First-principles data

DFT-r2SCAN gives Pt6SeS5Te6 (space group P31m, trigonal) (remark: doubtful: it includes the strain energy of another functional's geometry) an alloy formation enthalpy from the P-3m1 parent compounds PtSTe and PtSeTe of 0.120 meV per atom.